Computed values

Crystal & Symmetry & System & Method & Remark & Result \\
\hline
silicon (100) surface in the 2×1 reconstruction with one chlorine atom at each end of every dimer & - & etch step Cl2(g) → Cl (held as an anion, near the surface but with no covalent bond to it) + Cl (on the site's own Si and its neighbour Si), with the surface's Si-Si parted (the first reaction of Cl2 near the Si-Ge back bond of (*Ge)(*Si)(*SiCl)SiCl; Ge in place of one of the site's Si neighbours), 1.18 nm² slab model & r2SCAN+rVV10 & so low a frequency is only rough & lower bound on the imaginary frequency of the transition state 90 1/cm \\
the reaction Rh(PF3)* → Rh* + PF3* on Rh(111) precovered with 6.0 P per nm² & - & 1.01 nm² cell & harmonic transition-state theory on RPBE//rev-vdW-DF2 & the surface itself rearranges; the barrier may be too high, as the path starts above the reactants' lowest state & lg(k_rev/s⁻¹) at 300 °C, site-normalised, unit coverages 4.6 \\
wurtzite beryllium monoxide & P63mc & B_Be-F_O, charge -2, atom: F with 3 Be at 1.54 to 1.73 Å, part of the defect & r2SCAN ΔSCF & such values missed their lab check, which had only other elements & ΔEB(F 1s) relative to F_O (q = +1) -3.43 eV; initial-state F 1s binding-energy shift with respect to the F_O defect with charge +1 -3.48 eV; final-state component of the F 1s CLS (vs. F_O with q = +1) 0.05 eV \\
hexagonal boron nitride & - & Be_B-C_B, at the measured lattice, charge -1, spin 1/2, about Cs symmetry, nucleus: N with 1 C at 1.42 Å and 2 B at 1.44 to 1.48 Å, 1.42 Å from the atom with the most spin & DFT-HSE06 & - & a_iso(¹⁴N) -8.02 MHz; dipolar hyperfine coupling T of ¹⁴N (A∥ = A_iso + 2T) 0.55 MHz; ¹⁴N nuclear quadrupole coupling constant 2.31 MHz; electric field gradient asymmetry parameter 0.20; atomic spin population (Voronoi partitioning) 0.014 electrons; s-orbital spin population in the atom's PAW sphere -0.003 electrons \\
(111) CaF2 & - & ligand transfer F* + HBr → Br* + HF, which hands Br to a top Ca atom (originally bonded to 7 F), A = 1.52 nm² per surface cell & rev-vdW-DF2//r2SCAN+rVV10 & r2SCAN+rVV10 missed its lab check on barriers; a barrierless path may exist; a higher saddle may lie on the way; a more strongly bound state lies off this path; the saddle covers only a later part of the step & effective activation energy Ea,eff (largest uphill climb from any state to a later one, desorption included) 0.34 eV \\
germanium (Ge) & - & Au_Ge, minimum-energy configuration at every charge state & DD-r2SCAN & the spin is unsure & relaxation volume in charge state 0 4.6 Å³; slope of the defect formation energy versus biaxial strain in the (001) plane (tensile positive) for charge state 0 -28 meV/%; formation energy change per unit tensile strain under [110] uniaxial stress, defect charge 0 -14 meV/% \\
vacant O site in amorphous In–Ga–Zn oxide (In:Ga:Zn = 3:1:2) & - & sample #6, 168 atoms & HISS + transition-state theory with r2SCAN prefactors & a learned potential made the glass; not checked against measurements; corrected for the glass's own relaxation; a lower path may be missing & log10 of the frequency factor D0 for diffusion in cm²/s, charge +2, 100–400 °C -1.0 \\
the reaction CH3CH2I* → C2H5* + I* on Mo(110) precovered with 2.3 acac per nm² & - & 1.75 nm² cell, acac: acetylacetonate & harmonic transition-state theory on rev-vdW-DF2 & this method missed its lab check on clean surfaces' barriers; the layer has a lower arrangement that the search missed & log10(kf/s⁻¹) at 200 °C 6.4; log10(kf/s⁻¹) at 300 °C 7.6; log10(kf/s⁻¹) at 400 °C 8.4 \\